## H-terminated AlN(0001), reaction GaCl3(g) + H* → GaCl2* + HCl(g) (exchange with a surface group; the molecule's Cl atom bonds to the surface group's H atom, and the rest of the molecule stays on the surface) at a surface Al atom, three out of four top-layer atoms carry H, 1.00 nm² simulation cell
HSE06-D3(BJ)//r2SCAN+rVV10 results
remark: not checked against measurements
adsorption energy before reaction (negative if bound): -2.34 eV

## C-type yttrium oxide, Nb dopant on an Y site (NbY), at the 8a Wyckoff position, CN = 6 (O), d_avg = 2.28 Å, growth conditions most favourable for incorporation, Δμ(Nb) = 0 eV, Δμ(Y) = -2.95 eV, zero = pure element
r2SCAN with HSE06 band edges results
remark: not checked against measurements
formation energy with Fermi level at valence band top (charge +2): -6.71 eV
formation energy with Fermi level at valence band top (charge +1): -3.01 eV
formation energy with Fermi level at valence band top (charge 0): 1.51 eV
formation energy with Fermi level at valence band top (charge -1): 6.53 eV
formation energy with Fermi level in mid gap: -1.05 eV

## GaP in F-43m, Mn on Ga's site at the intrinsic stacking fault on (111), charge -1
r2SCAN (VASP) results
Bader charge of Mn (on the site nearest the fault plane): 1.0 e
shortest Mn-P distance (on the site nearest the fault plane): 2.407 Å
displacement of Mn off its site (on the site nearest the fault plane): 0.01 Å
Bader charge of Mn (far from the fault): 1.0 e
shortest Mn-P distance (far from the fault): 2.397 Å
displacement of Mn off its site (far from the fault): 0.01 Å

## LaCl3(s) in P63/m, etch reaction LaCl3(s) + 2 CO(g) → LaCl3(CO)2(g)
HSE06-D3(BJ)//r2SCAN+rVV10 results
remark: only r2SCAN+rVV10 has a lab check's verdict
overall reaction energy per atom removed: 2.74 eV

## solution equilibrium [Ru(H2O)6]^3+ + C3H5O3^- <=> [Ru(C3H5O3)(H2O)4]^2+ + 2 H2O with water as the solvent, ligand, in any protonation state: L-lactate
ωB97M-V/SMD//B3LYP-D4 with no outer waters results
remark: this method missed its lab check; the method's mean absolute error on like measurements is 8.1 log units
log10 of the binding constant at 25 °C: 14.4
standard Gibbs energy of reaction at 25 °C: -82.3 kJ/mol

## F in place of one Si atom 2.1 Å below the Ru/Si-terminated CsCl-type RuSi(110) surface
r2SCAN+rVV10 on rescaled rev-vdW-DF2 geometries results
remark: the same calculation in rev-vdW-DF2 missed its lab check on pure metals
substitution energy (F taken from gaseous HF minus ½ H2, Si returned to solid Si): 4.23 eV
segregation energy (from the like site 4.2 Å deep, negative if this site is favored): 0.45 eV

## amorphous Ga-Zn-O with Ga:Zn = 2:1, Ga atom (bonded to 4 O; 2.62 Å from the defect) at interstitial H (charge -1; as a hydroxyl; nearest metals Ga at 2.4 Å, Ga at 2.4 Å, Ga at 2.5 Å, Ga at 2.5 Å and Ga at 2.6 Å)
HSE06 on r2SCAN geometries results
remark: such values missed their lab check; a learned potential made the glass; metals trap two of the electrons, and in HSE06 such forms are almost never as stable as charge +1
quadrupole coupling C_Q of ⁷¹Ga: -15.6 MHz

## gaseous Ga(acac)3, name: tris(acetylacetonato)gallium
ωB97X-D3(BJ) results
Ga-O distance (center to ligand): 1.963 Å
smallest O-Ga-O angle: 89 degrees
largest O-Ga-O angle: 179 degrees

## the gas-phase reaction V(NtBu)(NH2)3 → V(NtBu)(NH2)2 + NH2
CCSD(T)//PBE0-D3(BJ) results
remark: not checked against measurements
bond dissociation enthalpy at 298 K: 322.4 kJ/mol

## pristine Mo(110), ordered monolayer of the phosphonic acid C12H27O3P (R-PO(OH)2 → RPO3H* + ½ H2, R = dodecyl), Γ = 4.77 molecules nm⁻², 1/cell
optB88-vdW on rev-vdW-DF2 geometries results
remark: this kind of calculation missed its lab check; such changes were mostly too negative; noisy by about 0.05 eV
change in work function on coating: -2.74 eV

## amorphous In-Zn-O with In:Zn = 1:1, O atom (bonded to 3 In and 1 Zn; 2.62 Å from the defect) at interstitial H (charge -1; as H on metal; nearest metals In at 1.8 Å, Zn at 1.9 Å, In at 2.5 Å, In at 2.8 Å and Zn at 2.8 Å)
LAK on r2SCAN geometries results
remark: such values missed their lab check; a learned potential made the glass; usually not the lowest form at this charge
quadrupole coupling C_Q of ¹⁷O: 2.27 MHz

## gas-phase reaction ScCp2H → ScCp2 + H
CCSD(T)//PBE0-D3(BJ) results
remark: not checked against measurements
bond dissociation enthalpy at 298 K: 296.5 kJ/mol

## polar o-Hf0.5Zr0.5O2 with 6.25% of the cations replaced by Sr and 3.12% of the O sites left vacant as compensation, (111) layer biaxially strained by +2%, one Hf15Zr15Sr2O62 quasirandom cell, no configurational averaging
r2SCAN+rVV10 results
effective coordination number of O: 3.2
mean bond length of O: 2.143 Å

## freestanding ZrO2 membrane with (010) faces and 6 cation layers, derived from the monoclinic P21/c polymorph, 1 O removed per 27 Å² of each surface, with 2 F added in place of each
r2SCAN+rVV10 results
remark: not checked against measurements
surface energy (mean of both faces, relative to the crystal and free HF and H2O at 0 K): 0.3 J/m2
energy relative to the bulk monoclinic (P21/c) phase and free HF and H2O at 0 K: 88.1 meV per cation
energy change from the bare film (per O replaced by 2 F, taking up HF and giving off H2O, negative if favorable): -2.151 eV
magnitude of the difference between its faces' vacuum levels: 0.00 eV
change in ionisation energy from the bare film (from the bulk band edge, mean of both faces): 0.17 eV

## Ti + Ni system (two neutral atoms in free space), head-on approach along the lowest potential curve found, at the stated c.m. energy
scalar-relativistic LDA results
remark: not checked against measurements
distance of closest approach (at 1000 eV): 0.511 Å
distance of closest approach (at 3000 eV): 0.3487 Å

## an adlayer of Cp on Si-terminated NiSi2(111), 1.15 nm² cell
r2SCAN+rVV10//rev-vdW-DF2 results
remark: not checked against measurements
mean formation energy per adsorbate (0.9 per nm², against CH4(g) and H2(g)): 5.86 eV
mean formation energy per adsorbate (1.7 per nm², against CH4(g) and H2(g)): 5.92 eV
mean formation energy per adsorbate (2.6 per nm², against CH4(g) and H2(g)): 6.08 eV
mean formation energy per adsorbate (3.5 per nm², against CH4(g) and H2(g)): 6.16 eV
mean formation energy per adsorbate (4.3 per nm², against CH4(g) and H2(g)): 6.35 eV
mean formation energy per adsorbate (5.2 per nm², against CH4(g) and H2(g)): 6.48 eV

## gas-phase dissociation ZrCl(NMe2)2⁺ → ZrCl(NMe2)⁺ + NMe2
ωB97M-V//ωB97X-D3(BJ) results
remark: not checked against measurements
dissociation energy at 0 K: 4.22 eV

## CoCl2 adspecies on the Si termination of CoSi2(111)
RPBE//rev-vdW-DF2 results
remark: the same calculation in rev-vdW-DF2 missed its lab check on binding energies
harmonic free energy of adsorption at 10 Pa (200 °C): -1.01 eV
harmonic free energy of adsorption at 10 Pa (300 °C): -0.74 eV
harmonic free energy of adsorption at 10 Pa (400 °C): -0.47 eV

## bcc Nb(110) / bcc W(110) junction, listed bottom to top, strain ≤ 2.1%, close-packed rows parallel
PBEsol + Landauer transport results
remark: the same calculation in r2SCAN missed its lab check; an idealized interface
specific resistance: 1.24 fΩ m²
mean electron reflection probability (incident from the lower Nb): 73.7 %
mean electron reflection probability (incident from the upper W): 44.5 %
Landauer conductance per area: 0.4783 ×10¹⁵ S/m²

## V_O in the a-Al2O3/W(110) stack (two W(110) electrodes, O excess of 6.2 nm⁻²), d = 1.4 Å from the electrode's outermost plane, interface 2, 1 Al + 3 W coordination, 8.8×10¹³ cm^-2
DFT-HSE06 results
remark: one site in one model; not checked against measurements
formation energy at the electrode's Fermi level (against O2 molecules): 4.00 eV
scavenging energy to move this site's O into the electrode (negative if favourable) (between the electrode's inner atoms): 4.76 eV
energy to move this site's O to the nearer interface (negative if favourable): 0.11 eV

## bare Cu(111) surface, reaction Hf(NMe2)4 → C8H23HfN4* + H* (by C-H scission; Hf(NMe2)4 = tetrakis(dimethylamido)hafnium) at a full inhibitor layer of 2,2,6,6-tetramethyl-3,5-heptanedione (enol) (bound by Hthd → C11H19O2* + ½ H2; 1.3 per nm²), less one molecule per cell,, A = 1.48 nm² per cell
optB88-vdW//r2SCAN+rVV10 results
remark: not checked against measurements
transition-state energy (relative to the separated reactants): -0.80 eV
activation barrier (from the adsorbed state): 0.98 eV
reaction energy (from the separated reactants to the adsorbed products): -1.18 eV

## rhombohedral yttrium oxyfluoride in R-3m, interstitial Ru (Ru_{i})
DFT-HSE06 results
remark: a lower state may be missing; less sure for a partly filled d or f shell; a charge may not be stable; an unsure finite-size correction; the carriers may be the host's own; the host's gap may be too narrow; this method missed its lab check
transition level above valence band (+5/+4): 0.19 eV
transition level below conduction band (+5/+4): 6.44 eV

## monoclinic P21/c ZrO2 with 6.25% cation-site Ga doping and 1.56% of O sites vacant for charge compensation, epitaxially strained to the (111) plane of the polar phase at +3% biaxial strain, in its own lowest-energy orientation, single Zr30Ga2O63 SQS
r2SCAN+rVV10 results
mean Bader charge of Ga: 1.99 e
mean Bader charge of Zr: 2.68 e
mean Bader charge of O: -1.34 e

## Ir(CH2CHCH2)* + H* → Ir* + CH3CHCH2* on Ir(111)
r2SCAN+rVV10//rev-vdW-DF2 results
remark: the same calculation in rev-vdW-DF2 missed its lab check; the saddle is only one stage's, and another may be higher; DFT didn't follow the whole path
activation barrier from the separately adsorbed reactants: 1.73 eV

## c-boron nitride, As dopant on a B site (AsB), q = +2, without phonon-carrier scattering
PBEsol (partly with r2SCAN force constants) + T-matrix and Boltzmann transport results
remark: the same calculation in r2SCAN missed its lab check on dopants that give free carriers; the defect's scattering is probably a little low; from a small supercell, whose images affect the defect strongly
lattice thermal conductivity at 300 K (1e17 defects/cm³): 864 W/(m K)
lattice thermal conductivity at 300 K (1e18 defects/cm³): 828 W/(m K)
lattice thermal conductivity at 300 K (1e19 defects/cm³): 671 W/(m K)
lattice thermal conductivity at 300 K (1e20 defects/cm³): 352 W/(m K)
lattice thermal conductivity at 300 K (1e21 defects/cm³): 108 W/(m K)

## bis(N,N'-diisopropylacetamidinato)iron adsorbed on α-cristobalite SiO2(101) with 4.9 single silanols per nm², undissociated, 0.61 molecules/nm²
r2SCAN+rVV10 results
remark: this method missed its lab check
adsorption energy (negative if bound): -1.26 eV

## orthorhombic Ni3Sb, r2SCAN-relaxed structure, a < c < b
LAK results
mean Fermi velocity: 4.55 ×10⁵ m/s

## polar orthorhombic (Pca21) ZrO2 with Ce on 6.25% of the cation sites, clamped to the polar phase's (111) plane at +2% biaxial strain, in its own lowest orientation, one quasi-random Zr30Ce2O64 cell
r2SCAN+rVV10 results
mean Bader charge of Ce: 2.42 e
mean Bader charge of Zr: 2.69 e
mean Bader charge of O: -1.34 e

## gas-phase dissociative electron attachment e⁻ + SnHEt2 → SnHEt + C2H5⁻
ωB97M-V//ωB97X-D3(BJ) results
remark: not checked against measurements
thermochemical threshold energy at 0 K: 1.78 eV

## amorphous SiO2 containing one OH for every six silicon atoms (simulated as Si36O75H6), reaction Si-OH + H2O → Si-OH + H2O of one molecule with one Si-OH bond, cleavage of one 1.62 Å bond chosen for a low-lying transition state, between an attacked Si bonded to 4 O and a leaving O bonded to 1 H and 1 Si with a bond angle of 114°
r2SCAN+rVV10 results
remark: not checked against measurements; the glass is a bond-switching model
energy of the molecule beside the bond before it reacts (relative to the free gas and the empty glass): -0.85 eV

## the gas-phase dissociative ionization e⁻ + Co(acac)3 → Co(acac)2 + acac⁺ (rearranged) + 2 e⁻, acac: acetylacetonato
PBE0-D3(BJ)//ωB97X-D3(BJ) results
remark: not checked against measurements
thermochemical threshold energy at 0 K: 9.94 eV

## Rh(CH3CH(CH2)CH3)F3* → RhF3* + CH3CH(CH2)CH3* on the Al/Rh-terminated RhAl(110) surface
rev-vdW-DF2 results
remark: an earlier saddle may be higher
Rh-C distance in the transition state (breaking bond): 2.67 Å
magnitude of the transition state's imaginary frequency (rigid slab): 95 cm-1
net Bader charge on the adsorbate in the transition state: -2.07 e
zero-point correction to the forward barrier: -0.05 eV